Simulation summary

Calculations on Co4PdPt3 (Cm) (+2.25% shear strain between [100] and [010]) with SOGGA yield a D(E) averaged from about 0.2 eV below to about 0.2 eV above EF of 0.941 states/eV per atom, an electron spin polarization in an energy window around EF of -69.61 % and a maximum local spin moment of 1.917 μ_B.
Calculations on Fe2Co5Ni (I4/mmm) (-2% uniaxial strain along [001]) with DFT (LDA) yield a D(E) averaged from about 0.2 eV below to about 0.2 eV above EF of 1.333 states/eV per atom, an electron spin polarization in an energy window around EF of -15.62 %, a maximum local spin moment of 2.309 μ_B, a spin-orbit-induced magnetic anisotropy energy (positive for an easy axis) of -0.031 meV per atom, a Ku of -0.494 MJ/m³ and an orbital moment m_orb of the most strongly magnetic element of 0.050 μ_B.
Calculations on MnFe3 (Pmma) (+4.5% uniaxial strain along [100], other dimensions held) with DFT-HSE06 yield a D(E) averaged from about 0.2 eV below to about 0.2 eV above EF of 0.372 states/eV per atom, an electron spin polarization in an energy window around EF of -50.43 % and a maximum local spin moment of 3.650 μ_B.
Calculations on HfZr (P-6m2) (+2% biaxial strain in the (0001) plane) with DFT (LDA) yield a D(E) averaged from about 0.2 eV below to about 0.2 eV above EF of 0.980 states/eV per atom, an average Fermi velocity of 2.938 10⁵ m/s, a ΔE vs. the undeformed cell of 9.209 meV per atom and an average in-plane stress (tensile positive) of 3.509 GPa.
With DFT (LDA), we obtain for monoclinic Mg3Y4Co2 (P2/m) (uniaxial strain ∥ [100]: +1.5%, transverse dimensions constant) a D(E) averaged from about 0.2 eV below to about 0.2 eV above EF of 0.867 states/eV per atom.
Calculations on hexagonal zirconium monotelluride (P-6m2) with DFT-HSE06 yield a D(E) averaged from about 0.2 eV below to about 0.2 eV above EF of 0.093 states/eV per atom.
With mBEEF, we obtain for monoclinic NbWMoSe6 (Cm) (2 GPa) a D(E) averaged from about 0.2 eV below to about 0.2 eV above EF of 0.395 states/eV per atom.
With PBEsol+SOC, we obtain for orthorhombic WIrCo2 (Cmcm) a D(E) averaged from about 0.2 eV below to about 0.2 eV above EF of 0.797 states/eV per atom, a maximum local spin moment of 0.285 μ_B and a largest orbital moment magnitude on any atom of 0.012 μ_B.
Calculations on orthorhombic Fe2Pd3Ni3 (Pmmm) ((001) biaxial strain, ε = -2%) with HISS yield a D(E) averaged from about 0.2 eV below to about 0.2 eV above EF of 0.253 states/eV per atom, an electron spin polarization in an energy window around EF of -24.66 % and a maximum local spin moment of 3.531 μ_B.
Calculations on rhombohedral Ni3InSnS2 (R-3m) ((0001) biaxial strain, ε = +1.5%) with vdW-DF3-opt2 yield a D(E) averaged from about 0.2 eV below to about 0.2 eV above EF of 0.531 states/eV per atom.
Calculations on monoclinic Mo4W5 (C2/m) ((001) biaxial strain, ε = -1%) with TM yield a D(E) averaged from about 0.2 eV below to about 0.2 eV above EF of 0.502 states/eV per atom.
With OFR2, we obtain for MgCuSb2 (P4/nmm) a D(E) averaged from about 0.2 eV below to about 0.2 eV above EF of 0.425 states/eV per atom.